Simulation summary

crystal, system, theory, remark, result
α-cristobalite SiO2(101) with 4.9 single silanols per nm², "reaction O-SiHMe2* + H2O → O-SiMe2(OH)* + H2 (co-reactant's ligand exchange; following O-H* + SiH2Me2 → O-SiHMe2* + H2; the grafted Si is bonded to one O of the surface), 1.63 nm² cell", transition-state theory on HSE06-D3(BJ)//r2SCAN+rVV10 with a ωB97M-V cluster correction, r2SCAN+rVV10 missed its lab check on barriers, log10 of the number of barrier crossings per second per free site from the gas at 1 Torr and 100 °C -12.8; log10 of the number of barrier crossings per second per free site from the gas at 1 Torr and 200 °C -10.2; log10 of the number of barrier crossings per second per free site from the gas at 1 Torr and 300 °C -8.4; log10 of the number of barrier crossings per second per free site from the gas at 1 Torr and 400 °C -7.2; base-10 logarithm of the forward reaction rate constant (s⁻¹) from the adsorbed complex at 100 °C -10.5; base-10 logarithm of the forward reaction rate constant (s⁻¹) from the adsorbed complex at 200 °C -6.2
β-Si3N4(0001) surface with 6.0 NH2 groups and 6.0 NH groups per nm², "etch step (*N)2(*NH)Si(OCH3) + HCl(g) → (*N)2(*NH)SiCl + CH3OH(g) (HCl replacing OCH3), supercell cross-section 1.50 nm²", transition-state theory on r2SCAN+rVV10, this method missed its lab check on barriers; a higher saddle may lie on the way; the saddle may be that of another motion, decadic logarithm of the barrier-crossing frequency per vacant site in s⁻¹ from the gas at 1 Torr and 250 °C -9.6; decadic logarithm of the barrier-crossing frequency per vacant site in s⁻¹ from the gas at 1 Torr and 600 °C -4.3
bare Au(111), "reaction TiCl4 → TiCl3* + Cl* (dissociative adsorption), 1.16 nm² cell", transition-state theory on r2SCAN+rVV10, this method missed its lab check on barriers, "log10 of the number of barrier crossings per second per free site from the gas at 1 Torr, 100 °C 2.6; log10 of the number of barrier crossings per second per free site from the gas at 1 Torr, 200 °C 2.4; log10 of the number of barrier crossings per second per free site from the gas at 1 Torr, 300 °C 2.2; log10 of the number of barrier crossings per second per free site from the gas at 1 Torr, 400 °C 2.2; log10 of the surface reaction rate constant in s⁻¹, starting from the adsorbed state, at 100 °C 5.1; log10 of the surface reaction rate constant in s⁻¹, starting from the adsorbed state, at 200 °C 6.6"
"H-covered Si(110) surface, apart from the reacting sites", "reaction GeCl4(g) → GeCl3* + Cl* (dissociative adsorption) at two top atoms that face each other across a trough (bare Si and bare Si), periodic surface cell, 1.25 nm²", transition-state theory on HSE06-D3(BJ)//r2SCAN+rVV10, r2SCAN+rVV10 missed its lab check on barriers, "log10 of the number of barrier crossings per second per free site from the gas at 1 Torr, 600 °C 4.3; log10 of the number of barrier crossings per second per free site from the gas at 1 Torr, 800 °C 4.0; log10 of the number of barrier crossings per second per free site from the gas at 1 Torr, 1000 °C 3.9; log10 of the surface reaction rate constant in s⁻¹, starting from the adsorbed state, at 400 °C 12.2; log10 of the surface reaction rate constant in s⁻¹, starting from the adsorbed state, at 600 °C 12.4; log10 of the surface reaction rate constant in s⁻¹, starting from the adsorbed state, at 800 °C 12.4"
bare GaAs(110), "etch step *AsH + HF(g) → F (on 1 Ga) + *AsH-H (HF splitting its H-F bond; once the site has reacted with 1 HF), 1.35 nm² cell", transition-state theory on HSE06-D3(BJ)//r2SCAN+rVV10, not checked against measurements, "decadic logarithm of the barrier-crossing frequency per vacant site in s⁻¹ from the gas at 1 Torr and 250 °C -1.4; decadic logarithm of the barrier-crossing frequency per vacant site in s⁻¹ from the gas at 1 Torr and 600 °C 0.4; log10 k (k in s⁻¹, reaction from the adsorbed state, 25 °C) -8.7; log10 k (k in s⁻¹, reaction from the adsorbed state, 250 °C) 0.8; log10 k (k in s⁻¹, reaction from the adsorbed state, 600 °C) 5.9"
hydrogen-terminated 4H-SiC(0001) with one Si-H bond per top-layer Si atom, "etch step (*C)3Si• + C2F6(g) → (*C)3SiF + CF3(CF2)(g) (the dangling bond taking F from C2F6), supercell cross-section 0.98 nm²", transition-state theory on RPBE//r2SCAN+rVV10, r2SCAN+rVV10 missed its lab check on barriers; on the hexagonally stacked one of this polytype's two terraces; semilocal DFT tends to lower or remove radicals' barriers, decadic logarithm of the barrier-crossing frequency per vacant site in s⁻¹ from the gas at 1 Torr and 25 °C -15.2; decadic logarithm of the barrier-crossing frequency per vacant site in s⁻¹ from the gas at 1 Torr and 250 °C -7.8; decadic logarithm of the barrier-crossing frequency per vacant site in s⁻¹ from the gas at 1 Torr and 600 °C -3.6
H-Ge(110) surface with each top Ge atom singly terminated, "etch step (*Ge)(*GeH)2Ge• + CCl4(g) → (*Ge)(*GeH)2GeCl + CCl3(g) (the dangling bond taking Cl from CCl4), supercell cross-section 1.36 nm²", transition-state theory on r2SCAN+rVV10, this method missed its lab check on barriers; semilocal DFT tends to lower or remove radicals' barriers, decadic logarithm of the barrier-crossing frequency per vacant site in s⁻¹ from the gas at 1 Torr and 600 °C 3.8
surface-fluorinated monoclinic HfO2(-111) (F coverage: 18.3 atoms/nm²), "ligand transfer F* + Htfac → tfac* + HF (tfac = trifluoroacetylacetonate), which hands tfac to a top Hf atom (originally bonded to 5 F and 3 O), 1.31 nm^2 surface supercell", transition-state theory on ωB97M-V//r2SCAN+rVV10, "r2SCAN+rVV10 missed its lab check on barriers; the barrier may be largely the molecule's release from another site; the starting site has a lower form; the surface is metastable, as it has a lower form", "common logarithm of the reaction frequency per free site in s⁻¹ at 150 °C, gas supplied at 1 Torr -5.6; common logarithm of the reaction frequency per free site in s⁻¹ at 250 °C, gas supplied at 1 Torr -4.6; common logarithm of the reaction frequency per free site in s⁻¹ at 350 °C, gas supplied at 1 Torr -3.9; log10 of the surface reaction rate constant in s⁻¹ at 150 °C, from the adsorbed state -5.0; log10 of the surface reaction rate constant in s⁻¹ at 250 °C, from the adsorbed state -1.6; log10 of the surface reaction rate constant in s⁻¹ at 350 °C, from the adsorbed state 0.7"
"Si0.5Ge0.5(100), with OH on each dimer's Si and H on its Ge, on alternate sides of the row", "reaction O-H* + AlMe3 → O-AlMe2* + CH4 (first ligand exchange), 1.22 nm² cell", transition-state theory on ωB97M-V//r2SCAN+rVV10 with a CCSD(T) cluster correction, r2SCAN+rVV10 missed its lab check on barriers; one random arrangement of the alloy, "log10 of the number of barrier crossings per second per free site from the gas at 1 Torr, 400 °C 4.1; log10 of the surface reaction rate constant in s⁻¹, starting from the adsorbed state, at 100 °C 4.1; log10 of the surface reaction rate constant in s⁻¹, starting from the adsorbed state, at 200 °C 6.1; log10 of the surface reaction rate constant in s⁻¹, starting from the adsorbed state, at 300 °C 7.3; log10 of the surface reaction rate constant in s⁻¹, starting from the adsorbed state, at 400 °C 8.2"
"hydroxylated α-Al2O3(0001), with 5.1 terminal OH and 5.1 bridging OH per nm²", "reaction O-H* + Si2Cl6 → O-Si(SiCl3)Cl2* + HCl (first ligand exchange; SiCl3 = trichlorosilyl), slab area 1.37 nm² per cell", transition-state theory on rev-vdW-DF2//r2SCAN+rVV10, r2SCAN+rVV10 missed its lab check on barriers; a higher saddle may lie on the way, log10 of the number of barrier crossings per second per free site from the gas at 1 Torr and 100 °C 2.5; log10 of the number of barrier crossings per second per free site from the gas at 1 Torr and 200 °C 1.8; log10 of the number of barrier crossings per second per free site from the gas at 1 Torr and 300 °C 1.3; log10 of the number of barrier crossings per second per free site from the gas at 1 Torr and 400 °C 1.0; base-10 logarithm of the forward reaction rate constant (s⁻¹) from the adsorbed complex at 100 °C 9.9; base-10 logarithm of the forward reaction rate constant (s⁻¹) from the adsorbed complex at 200 °C 10.3
diamond (111) (H-terminated apart from the reacting site), "reaction H(g) + F* → HF(g) (abstraction by a radical) at a surface C atom, co-adsorbed H on an adjacent C, slab supercell with 0.88 nm² surface area per side", transition-state theory on r2SCAN+rVV10, this method missed its lab check on barriers, "log10 of the number of barrier crossings per second per free site from the gas at 1 Torr, 700 °C 2.6; log10 of the number of barrier crossings per second per free site from the gas at 1 Torr, 900 °C 3.2; log10 of the number of barrier crossings per second per free site from the gas at 1 Torr, 1100 °C 3.6"